DFT results

1. amorphous Al2O3 with 7.2 OH per 100 Å² of surface, reaction OH* + pyrrole → NC4H4* + H2O, 1.11 nm² slab cell, gas phase at 10 Pa: transition-state theory on HSE06-D3(BJ)//r2SCAN+rVV10 (remark: r2SCAN+rVV10 missed its lab check on sticking probabilities; includes a surface proton's move; one patch of a glass that a learned potential made; other bonds change too; the slab has a lower form) Arrhenius activation energy of the reaction from the adsorbed state at 250 °C 0.98 eV, log10 of the forward rate constant from the adsorbed state (s⁻¹) at 250 °C 2.1
2. amorphous SiO2 with 4.1 OH per 100 Å² of surface, reaction OH* + BuSH → SBu* + H2O (BuSH = butanethiol), 1.45 nm² slab cell, gas phase at 10 Pa: transition-state theory on ωB97M-V//r2SCAN+rVV10 (remark: r2SCAN+rVV10 missed its lab check on sticking probabilities; one patch of a glass that a learned potential made; the slab has a lower form) Arrhenius activation energy of the reaction from the adsorbed state at 250 °C 1.65 eV, log10 of the forward rate constant from the adsorbed state (s⁻¹) at 250 °C -4.0, log10 of the rate constant of the reverse reaction in s⁻¹ at 250 °C 7.3, log10 of the reactive uptake coefficient at 250 °C -13.5
3. a-Si3N4 slab terminated by NH2 (4.3 nm⁻²) and NH (4.3 nm⁻²), reaction N-H* + HfCl4 → N-HfCl3* + HCl at a full inhibitor layer of acetylacetone (enol) (bound by Hacac + NH2* → C5H7O2* + NH3; 3.4 per nm²), 1.16 nm² slab cell, gas phase at 10 Pa: transition-state theory on ωB97M-V//r2SCAN+rVV10 (remark: not checked against measurements; an unconfirmed saddle; its edge-sharing tetrahedra may be unusually reactive; one patch of a glass that a learned potential made; the slab has a lower form; with estimated vibrations) Arrhenius activation energy of the reaction from the adsorbed state at 250 °C 2.82 eV, log10 of the forward rate constant from the adsorbed state (s⁻¹) at 250 °C -14.1, log10 of the reactive uptake coefficient at 250 °C -19.1
4. bare Ru(0001), reaction BuSH → SBu* + H* (by S-H scission; BuSH = butanethiol), 1.01 nm² cell, gas at 10 Pa: transition-state theory on optB88-vdW//r2SCAN+rVV10 (remark: r2SCAN+rVV10 missed its lab check on sticking probabilities) Arrhenius activation energy of the reaction from the adsorbed state at 250 °C 0.11 eV, log10 of the forward rate constant from the adsorbed state (s⁻¹) at 250 °C 11.2, log10 of the rate constant of the reverse reaction in s⁻¹ at 250 °C -1.8, log10 of the reactive uptake coefficient at 250 °C 0.0
5. clean W(110), reaction Hf(NEtMe)4 → C12H31HfN4* + H* (by C-H scission; Hf(NEtMe)4 = tetrakis(ethylmethylamido)hafnium) at a full inhibitor layer of butanethiol (bound by BuSH → C4H9* + S* + ½ H2; 2.7 per nm²), 1.48 nm² slab cell, gas phase at 10 Pa: transition-state theory on optB88-vdW//r2SCAN+rVV10 (remark: not checked against measurements; its electronic state is in doubt; the inhibitors move aside, over an unknown barrier; with estimated vibrations) Arrhenius activation energy of the reaction from the adsorbed state at 250 °C 0.84 eV, log10 of the forward rate constant from the adsorbed state (s⁻¹) at 250 °C 1.3